Computed values

- Cs2AgVS4 (Fddd): r2SCAN cohesive energy 3.75 eV per atom
- SrZrO3 (Pnma), on the r2SCAN structure: QSGW computed least direct gap 7.19 eV